Calculated properties

With r2SCAN+rVV10, we obtain for adsorbed SbBr3 on alpha-cristobalite SiO2(101), 4.9 single SiOH/nm² (undissociated, 0.61 molecules/nm²) (remark: this method missed its lab check) an adsorption energy (negative if bound) of -0.70 eV. With rev-vdW-DF2, we obtain for CHCOH adsorbed on Ru(10-15) (remark: this method missed its lab check) an adsorption energy E_ads (negative = bound) of -3.85 eV and an E_f [CH4(g)/H2O(g)/H2(g) reference] of 1.65 eV. With r2SCAN+rVV10, we obtain for free-standing Al2O3(100) (θ parent phase, C2/m, thickness of 4 cation layers) (indices defined for lattice constants 11.8, 2.9, 5.6 Å, nothing adsorbed) (remark: not checked against measurements) an effective coordination number (ECoN) of cation layer 1, counted from the surface (average of the two surfaces) of 4.5 and an effective coordination number (ECoN) of cation layer 2, counted from the surface (average of the two surfaces) of 4.9. Calculations on the etch step CHF3(g) → CHF2 (on 1 Si) + F (on 1 Si) (CHF3 breaking its C-F bond) on bare NiSi(010), in the setting Pnma, whose b is the shortest axis (1.13 nm² cell) with rev-vdW-DF2//r2SCAN+rVV10 (remark: not checked against measurements; the surface is metastable, as it has a lower form) yield an E_ads of the reactant prior to reaction (more negative = stronger binding) of -0.17 eV and a reaction energy with the separated reactants as the zero of energy of -2.17 eV. With harmonic transition-state theory on rev-vdW-DF2, we obtain for the decomposition of surface-bound MoO2Br2 to surface-bound MoOBr2 and O on Mo(110) already carrying 10.7 O adatoms per nm² (1.12 nm² of surface per periodic cell) (remark: this method missed its lab check on clean surfaces' barriers; the layer has a lower arrangement that the search missed; the saddle has no imaginary mode on a rigid slab; the layer rearranges into a higher form than its reference, and a lower one may exist; an earlier saddle may be higher; may be too fast, as any rise to the separated fragments isn't counted) a log₁₀ of the reaction probability per gas-surface collision at 300 °C, without blocking by the layer of 0.0. Calculations on substitutional Cu on the Mo site in amorphous MoN (site-averaged) with PBEsol on r2SCAN geometries (remark: not checked against measurements; a learned potential made the glass; other atoms move most in some hops; sites were chosen for an easy hop of the host's atom) yield a migration barrier into a neighboring Mo vacancy of 0.38 eV. Calculations on the intermediate in the aqueous cleavage of the Si-Si bond of Si(SiH3)3-SiH3 (a cluster model of silicon) by water (3 further explicit waters, in pure water, direct path with no adduct; at this point: with the bond broken and a new group on the center) with B3LYP-D4/C-PCM yield a Si-Si bond distance (bond to the leaving group) of 3.993 Å, a Si–O distance to the incoming group of 1.687 Å and an angle of the new bond relative to the bond to the leaving group of 50 °. Calculations on initially bare anatase TiO2(101), after adsorbing 2.6 HF per nm² (1.16 nm² cell) with r2SCAN+rVV10 yield a mean net atomic charge (Bader) before modification, surface Ti that gains 1 added F neighbors of 2.30 e, a mean Bader charge of surface Ti bonded to 1 added F, after modification of 2.42 e, a d_bb(Ti–O), mean over intact back bonds, before modification, surface Ti bonded to 1 added F of 1.912 Å and a mean interatomic distance along intact Ti–O back bonds in the modified surface, for surface Ti binding 1 added F of 1.976 Å. Calculations on an isolated pair of neutral W and Hg atoms (lowest electronic state found) with scalar-relativistic r2SCAN yield a HOMO level at 2.8 Å separation of -4.32 eV. With B2GP-PLYP-D3(BJ)//ωB97X-D3(BJ), we obtain for gaseous InCl2(SMe) (name: dichloro(methanethiolato)indium) (remark: not checked against measurements) a vertical ionization potential of 9.66 eV, an adiabatic ionization energy of 9.17 eV, an EA_vert of 0.72 eV, an adiabatic EA of 1.96 eV and a vertical detachment energy of the anion of 3.13 eV. Calculations on interstitial F in monoclinic HfO2 (P21/c) (charge -1) with r2SCAN meta-GGA yield a Bader charge of one O atom 2.6 Å from the defect center of -1.29 e, a Bader charge of one O atom 2.8 Å from the defect center of -1.35 e, a Bader charge of one Hf atom 3.0 Å from the defect center of 2.65 e, an average Bader charge of 2 O atoms 3.1 Å from the defect center of -1.35 e, a Bader charge of one Hf atom 3.1 Å from the defect center of 2.65 e and a Bader charge of one Hf atom 3.3 Å from the defect center of 2.63 e. With HSE06 on r2SCAN+rVV10 geometries, we obtain for polar orthorhombic (Pca21) HfO2 with Mg on 3.12% of the cation sites and compensating vacancies on 1.56% of the O sites ((001) film at +3% biaxial strain, one quasi-random Hf31MgO63 cell, uniform polarization reversal with the polar and spacer layers swapping roles) a computed band-gap energy (at the transition state) of 5.37 eV. Calculations on polar orthorhombic (Pca21) ZrO2 with Mg on 3.12% of the cation sites and compensating vacancies on 1.56% of the O sites ((111) film at +3% biaxial strain, one quasi-random Zr31MgO63 cell, single domain, axis 1 the long one and 3 along the polarization as counted from fluorite) with DFT-LDA (remark: not checked against measurements; the polar phase is strongly distorted) yield an elastic stiffness constant C11 of 295 GPa, an elastic stiffness constant C22 of 381 GPa, an elastic stiffness constant C33 of 397 GPa, an elastic stiffness constant C23 of 121 GPa, an elastic stiffness constant C13 of 97 GPa and an elastic stiffness constant C12 of 109 GPa. With rev-vdW-DF2 on r2SCAN+rVV10 geometries, we obtain for the reaction Mg-O + H2O → Mg-OH + H-O of one molecule with one Mg-O bond in MgAl2O4 in the amorphous state (one representative site: d(Mg–O) = 2.2 Å, attacked Mg neighbors 5 O, leaving O neighbors 2 Al + 2 Mg, ∠Mg–O–X = 90°, 95°, 106° from this bond) (remark: barely checked against measurements; a learned potential made the glass; other bonds change too; probably about 0.2 eV too low, to judge by coupled cluster on molecules; the search is unsure in glasses with a metal) a ΔE‡ (relative to the separated gas molecule and glass) of 1.41 eV and an E_TS − E(lowest state of the molecule beside the bond) of 0.24 eV. With r2SCAN+rVV10//rev-vdW-DF2, we obtain for CoSi2(111) slab with Si termination and an adsorbed layer of Si atoms (1.12 nm² of surface per periodic cell) (remark: not checked against measurements; at best metastable in rev-vdW-DF2; lies above a mixture of thinner and denser layers in rev-vdW-DF2) a mean reaction energy per adsorbate for forming the adlayer from SiH4(g) and H2(g), at 17.0 nm⁻² of -0.17 eV and a mean reaction energy per adsorbate for forming the adlayer from SiH4(g) and H2(g), at 18.8 nm⁻² of 0.07 eV. Calculations on ruthenium monoaluminide (RuAl) (Pm-3m, No. 221) (0.2 atomic percent excess aluminum) with PBEsol + transition-state theory with r2SCAN vibrations (remark: the same calculation in r2SCAN missed its lab check on diffusion in compounds; uses lower magnetic states in which it wasn't relaxed; a lower path may exist) yield an activation energy for net-transport (not tracer) diffusion of Ru at 300 °C of 3.23 eV, a base-10 logarithm of the net-transport diffusion coefficient of ruthenium, as distinct from its tracer value, in cm²/s at 100 °C of -46.7, a base-10 logarithm of the net-transport diffusion coefficient of ruthenium, as distinct from its tracer value, in cm²/s at 300 °C of -31.5 and a base-10 logarithm of the net-transport diffusion coefficient of ruthenium, as distinct from its tracer value, in cm²/s at 400 °C of -27.3.